[HSE06] ZnCdInPN₄ (Pc) (remark: doubtful: it includes the strain energy of another functional's geometry): energy of mixing ΔE_mix (reference states: Zn₂InPN₄ and Cd₂InPN₄, both in space group Pmn21) = 8.762 meV atom⁻¹